First-principles data

We ran r2SCAN+rVV10 on Ca1 La1 Ni2 (R3m) and found that its ωp is 1.82 eV, its rms Fermi velocity ⟨v_F²⟩^(1/2) is 2.22 ×10⁵ m/s, its bulk resistivity × electron mean free path is 39.9 ×10⁻¹⁶ Ω m², its ωp,min is 1.64 eV, its maximum plasma frequency is 1.90 eV and its product of resistivity and electron mean free path along the most favourable axis is 34.5 ×10⁻¹⁶ Ω m². We ran r2SCAN+U on Cs2 F12 Pu3 Rb1 (R3̄m) and found that its magnitude of the Pu spin magnetic moment with spin-orbit coupling is 4.16 Bohr magnetons and its net spin magnetisation including spin-orbit coupling is 14.57 μB per formula unit.